[DFT-r2SCAN] CoFeSc (Imma), (0 0 1) facet: electron work function = 3.55 eV
[DFT-r2SCAN] TaSn₂GaO₆ (R3), neutral Ta vacancy defect (VTa), Ta-rich: formation energy = 9.75 eV
[r2SCAN+rVV10] La₂PbSb₂Te₃ (P4/nmm), (0 0 1) facet: electron work function = 4.84 eV
[DFT-r2SCAN] Zr₂SbO₂ (I4/mmm): calculated density = 7.07 g/cm³, cohesive energy per atom = 6.42 eV/atom, Fermi-level density of states = 0.303 per eV per atom
[DFT-r2SCAN] Th3P4-type Pa₃As₄, (3 2 1) facet: specific surface energy = 1.18 J/m2
[r2SCAN+U] Ni₃As₄O₈ (P-42₁c): calculated density = 5.38 g/cm³, energy relative to competing phases = 126 meV per atom
[DFT-HSE06] Ga₂₃Ge₂As₁₁P₁₂ (P3m1), no spin: E_f = -0.43 eV/atom
[DFT-r2SCAN] Zr₈Hf₇BiO₃₂ (Cmm2), no spin: E_f = -3.55 eV/atom